First-principles data

Task: estimate the transition-state theory on r2SCAN+rVV10 result for pentakis(dimethylamido)tantalum adsorbed on a full inhibitor layer of bis(dimethylamino)dimethylsilane (bound by SiMe2(NMe2)2 + H* → SiC4H12N* + C2H7N; 0.7 per nm²) on amorphous SiO₂ with a methylated surface, used as a model of SiOCH, having 2.8 Si-CH₃ and 1.4 OH per square nanometer (A = 1.45 nm², P = 10 Pa) (remark: not checked against measurements; one patch of a glass that a learned potential made; the slab may have a lower form; with estimated vibrations).
Answer: log10 θ_eq of the intact molecule at 250 °C, neglecting reactions -9.5

Q: What does transition-state theory on rev-vdW-DF2//r2SCAN+rVV10 give for bis(tert-butylimido)bis(dimethylamido)molybdenum adsorbed on a full inhibitor layer of acetylacetone (enol) (bound by Hacac + NH2* → C5H7O2* + NH3; 3.4 per nm²), less one molecule per cell, on amorphous Si3N4 with 4.3 NH2 and 4.3 NH per nm² (1.16 nm² cell, gas at 10 Pa) (remark: not checked against measurements; crowded by its periodic images; one patch of a glass that a learned potential made; the slab has a lower form; with estimated vibrations)?
A: The log10 θ_eq of the intact molecule at 250 °C, neglecting reactions is -9.1.

Q: What does transition-state theory on r2SCAN+rVV10 give for methoxo(methyl)bis(methylcyclopentadienyl)hafnium adsorbed on a full inhibitor layer of ethanol (bound by EtOH → C2H5O* + ½ H2; 5.7 per nm²), less one molecule per cell, on bare Ru(0001) (1.57 nm² cell, gas at 10 Pa) (remark: not checked against measurements; with estimated vibrations)?
A: The log10 θ_eq of the intact molecule at 250 °C, neglecting reactions is -9.0.

Task: estimate the transition-state theory on r2SCAN+rVV10 result for MoCl5 adsorbed on a full inhibitor layer of 2,2,6,6-tetramethyl-3,5-heptanedione (enol) (bound by Hthd → C11H19O2* + ½ H2; 1.3 per nm²) on bare W(110) (1.48 nm² cell, gas at 10 Pa) (remark: not checked against measurements; with estimated vibrations).
Answer: log10 θ_eq of the intact molecule at 400 °C, neglecting reactions 0.0